Simulation summary

LaSeBr (R-3m) by r2SCAN+rVV10 -> average volume per atom 31 Å³ per atom
Hf2Ta2O9 (P2_1/c) by r²SCAN -> ρ 10.71 g/cm³, energy above the convex hull of competing phases 23 meV atom⁻¹, cohesive energy per atom 7.57 eV per atom
Cs2NaAlSb2 (Ibam) by r²SCAN -> ρ 4.12 g/cm³, energy above the convex hull of competing phases -64 meV atom⁻¹, cohesive energy per atom 2.49 eV per atom
ZnBeCr4S8 (F-43m) by a test of r2SCAN's magnetic order (no splitting calculated) -> average altermagnetic spin splitting (HSE06) 0.000 eV
CoTi2Se4 (C2/m) by r²SCAN -> magnetic moment per atom 0.0 μ_B/atom
CsBr2F (P4/mmm) by HSE -> calculated minimum direct band gap 3.16 eV
Na5FeO4 (Pmmn) by r²SCAN -> magnetic moment per atom 0.0 μ_B/atom
RuOsTe4 (P2/m) by HSE -> calculated minimum direct band gap 1.55 eV
TaWS (P4/nmm) by GGA-PBE -> average volume per atom 18 Å³ per atom
Rh12As7 (P-6) by GGA-PBE -> ΔEf -0.4 eV per atom
YRu3B2 (P6/mmm) by r²SCAN -> ρ 8.76 g/cm³, energy above the convex hull of competing phases 9 meV atom⁻¹, cohesive energy per atom 6.40 eV per atom, electronic DOS g(EF) 0.60 per eV per atom
Cs2PdBrCl4 (P4/mmm) by a learned potential, on a structure that the potential relaxed and DFT didn't -> V_MLIP (MLIP-relaxed geometry, not DFT-relaxed) 32.88 Å³ per atom, formation energy from a machine-learning potential on its own relaxed structure without DFT relaxation -1.451 eV per atom, ML-potential decomposition energy (negative if stable, structure relaxed by the potential and not by DFT) 22 meV atom⁻¹
TaMoCl7 (P4_2/mmc) by r2SCAN+U -> average volume per atom 29 Å³ per atom
AgIr(SO4)2 (C2/m) by r²SCAN -> ρ 5.42 g/cm³, energy above the convex hull of competing phases -4 meV atom⁻¹, cohesive energy per atom 4.30 eV per atom
Cs12S5F2 (Cmmm) by GGA-PBE -> ΔEf -1.4 eV per atom
NiRhF7 (P-1) by r2SCAN+U -> highest magnetic moment on any atom 1.65 μB, μ_0M_s 0.00 T, energy change from FM to the most stable non-FM ordering -9.1 meV per magnetic atom
LuThNbO6 (Imm2) by r²SCAN -> calculated band gap 2.4 eV
Cs3Co2O5 (C2/m) by r2SCAN+U -> ρ 4.77 g/cm³, energy above the convex hull of competing phases 23 meV atom⁻¹
Ba3SiO4I2 (P-1) by GGA-PBE -> average volume per atom 27 Å³ per atom
La2CuTiO6 (P21/c) by r2SCAN+U -> ρ 6.54 g/cm³, energy above the convex hull of competing phases 13 meV atom⁻¹
InSeI (P63mc) by r2SCAN+rVV10 -> magnetic moment per atom 0.0 μ_B/atom
Rb4Bi5Se10 (P-1) by r2SCAN+rVV10 -> ΔEf -0.8 eV per atom
Gd3PbN (Pm-3m) by r²SCAN -> G 51 GPa, Young's modulus 129 GPa
KAlSbCl7 (R3) by GGA-PBE -> ρ 1.94 g/cm³, energy above the convex hull of competing phases 26 meV atom⁻¹, cohesive energy per atom 3.13 eV per atom